Compound	Symmetry	Case	experimental value	Theory	Remark	Result
Cs2Li2GeO4	#2	-	-	r²SCAN	-	B_0 40 GPa
CdZn4Se4S	#82	temperature: 300	-	Boltzmann equation in r2SCAN	-	r2SCAN BTE lattice thermal conductivity at 300 K, averaged over x, y and z 7.67 W/(m K); lattice contribution to the thermal conductivity along the least conducting axis at 300 K, calculated by solving the BTE with the r²SCAN functional 7.53 W/(m K); ratio of maximum to minimum directional lattice thermal conductivity at 300 K from the Boltzmann transport equation with the r2SCAN functional 1.03; ⟨Γ/ω⟩ (phonon BTE, r2SCAN, 300 K) 1.42 %; wave-like tunneling fraction of the lattice thermal conductivity at 300 K from the Boltzmann transport equation with r2SCAN 1.71 %
Zr2As3Se	#99	-	-	r²SCAN	-	ρ 6.89 g cm⁻³; energy above the convex hull of competing phases 37 meV atom⁻¹; D(E_F) 0.20 per eV per atom
wurtzite ZnSe(10-10) slab	-	-	ZnSe (F-43m): surface energy = 0.6 J/m² ((110) face, fracture energy, fracture experiments)	r2SCAN+rVV10	-	surface energy 0.51 J m-2
HfZrOs2	#225	-	-	Eliashberg theory (on r2SCAN's linear response, with PBEsol's spin-orbit correction)	-	Sommerfeld constant from r2SCAN with any spin-orbit coupling correction included 1.56 mJ/(mol K²); anisotropic Eliashberg T_c (r2SCAN, with any spin-orbit correction) 0.0 K; EPC constant λ 0.09; isotropic Migdal–Eliashberg critical temperature 0.0 K; electron–phonon coupling constant times mean square phonon energy (r2SCAN, including any spin–orbit correction) 39 meV²; ω_log (r2SCAN, with any SOC correction) 18.8 meV
KScW2O8	P-3m1	-	-	r2SCAN+rVV10	-	ΔE_f -2.69 eV atom⁻¹
Na3NbO4	#31	-	-	r2SCAN+U+rVV10	-	ΔE_f -2.43 eV atom⁻¹
Ba3NiTa2O9	#164	-	-	r2SCAN+U	-	theoretical minimum direct energy gap 4.09 eV
Sc2InS4	#5	-	-	r²SCAN	-	volume 22.8 A^3/atom
ZnIn2SnO6	#146	-	-	r²SCAN	-	shear modulus μ 69 GPa; E-modulus 184 GPa
Sr2NbO4	#139	-	-	r²SCAN	-	ΔE_f -3.04 eV atom⁻¹
Pt5GaP	P4/mmm	-	-	r²SCAN	-	ρ 16.94 g cm⁻³; energy above the convex hull of competing phases -15 meV atom⁻¹; cohesive energy 5.43 eV atom⁻¹; D(E_F) 0.14 per eV per atom
K2CN2	C2/m	-	-	HSE	-	theoretical band gap 4.74 eV
pyrite-type ZnSe2	Pa-3	-	-	Boltzmann equation in r2SCAN	-	wave-like tunneling fraction of the lattice thermal conductivity at 300 K from the Boltzmann transport equation with r2SCAN 21.44 %; ratio of maximum to minimum directional lattice thermal conductivity at 300 K from the Boltzmann transport equation with the r2SCAN functional 1.00; lattice contribution to the thermal conductivity along the least conducting axis at 300 K, calculated by solving the BTE with the r²SCAN functional 1.43 W/(m K); ⟨Γ/ω⟩ (phonon BTE, r2SCAN, 300 K) 5.67 %; r2SCAN direction-averaged lattice thermal conductivity κ_L at 300 K 1.43 W/(m K)
ZnSiAsP	#24	temperature: 1000	-	PET-MAD, by classical dynamics at 300 K	-	linear thermal expansivity at 300 K by molecular dynamics using a universal machine-learned force field 7.9 10⁻⁶/K
DyCu4In	#216	-	-	r²SCAN	only rough, in a semimetal	intermediate-to-maximum principal plasma frequency ratio 1